Calculated properties

CuMnSc$_2$O$_5$ (space group #187) by r2SCAN+U (remark: the magnetic order is undecided) -> magnetic moment per atom 0.00 μB/atom